First-principles data

crystal & space group & functional & result \\
\hline
NbBiCa₂O₆ & R3, No. 146 & HSE06 & calculated smallest direct band-gap energy Eg,dir 4.14 eV \\
ZnLiRbS₂ & I-4m2, No. 119 & HSE06 & calculated smallest direct band-gap energy Eg,dir 3.79 eV \\
Pd₂S₃Cl & C2/m, No. 12 & HSE06 & calculated smallest direct band-gap energy Eg,dir 1.47 eV \\
MnKCl₂F₂ & C2/m, No. 12 & HSE06 & calculated smallest direct band-gap energy Eg,dir 3.25 eV \\
KAt & Pm-3m & HSE06 & calculated smallest direct band-gap energy Eg,dir 3.63 eV \\
potassium auride & Cmcm, No. 63 & PBE & calculated smallest direct band-gap energy Eg,dir 0.22 eV \\
antifluorite IrK₂Cl₆ & - & HSE06 & calculated smallest direct band-gap energy Eg,dir 1.38 eV \\
elpasolite-type GaNaK₂F₆ & Fm-3m, No. 225 & HSE06 & calculated smallest direct band-gap energy Eg,dir 8.71 eV \\
NbKSe₂ & P6₃/mmc, No. 194 & HSEsol & calculated smallest direct band-gap energy Eg,dir 1.54 eV; ρ 5.49 g/cm3 \\
Cu₂SrO₃ & Cmmm, No. 65 & HSE06 & calculated smallest direct band-gap energy Eg,dir 3.50 eV; ρ 5.46 g/cm3 \\
YBaAgTe₃ & Cmcm, No. 63 & HSE06 & calculated smallest direct band-gap energy Eg,dir 1.68 eV \\
K2FeIO6 & Fm-3m & PBE & calculated smallest direct band-gap energy Eg,dir 0.31 eV \\